Simulation summary

| crystal | space group | case | functional | remark | result |
|---|---|---|---|---|---|
| MgCd2AsClI2 | Pm, no. 6 | - | r²SCAN | - | density 4.180 g/cm³; mean distance to the nearest neighbour 2.622 Å; lattice constant a 7.416 Å; lattice constant b 4.410 Å; lattice constant c 7.452 Å; β of the conventional cell 91.44 ° |
| Zr2AgZn6 | P6/mmm, no. 191 | - | GGA-PBEsol | without LO-TO splitting | highest zone-center phonon frequency 235 cm-1 |
| Ga5AlP4As2 | P3m1, no. 156 | +2% uniaxial strain along [11-20] | PET-OMat-S (machine-learned potential) | without LO-TO splitting | highest zone-center phonon frequency 427 cm-1 |
| CaScPt2Ga2 | P-3m1, no. 164 | on the lattice of SrScPt2Ga2 | r²SCAN | - | resistivity times mean free path, ρλ (along c) 23.91 10⁻¹⁶ Ω m² |
| CsAlSeS | Ama2, no. 40 | - | MS2 | - | calculated band gap 3.6 eV |
| PdCu4Bi | F-43m, no. 216 | - | PET-OMAD-S (machine-learned potential) | - | longitudinal speed of sound in a polycrystal 3.948 km/s; transverse speed of sound in a polycrystal 1.745 km/s; elastic Debye temperature 242.3 K |
| TiNb3C2P2 | P3m1, no. 156 | - | HSE03+SOC | - | calculated band gap 0.0 eV |
| RhCu2Ga | P4/mmm, no. 123 | +1% uniaxial strain along [110] | OFR2 | - | density of states within about 0.2 eV of the Fermi level 0.230 states/eV per atom; mean Fermi velocity 6.573 10⁵ m/s; energy relative to the unstrained cell 1.084 meV/atom; uniaxial stress, positive in tension 2.402 GPa |
| PdGaSn | F-43m | on the lattice of PdAlSn | HSE | - | calculated band gap 0.0 eV |
| Zr4NiSi | I422, no. 97 | - | MACE-MPA-0 (machine-learned potential) | - | volume 19 Å³/atom |
| InCu5Sn2 | Amm2, no. 38 | - | GGA-PBEsol | - | density 8.785 g/cm³; mean distance to the nearest neighbour 2.613 Å; lattice constant a 4.250 Å; lattice constant b 6.179 Å; lattice constant c 9.644 Å; mean distance from the In site to its 12 nearest neighbours 2.842 Å |
| CaBi2ZrO6 | R-3 | - | GGA-PBEsol | - | lowest optical phonon at the zone centre (negative if imaginary) 84.16 cm⁻¹ |